Calculated properties

- Pd2Ca6Ge (P31m), neutral C interstitial, 27-atom supercell: mBEEF DOS near E_F (about ±0.4 eV) 0.487 states/eV per atom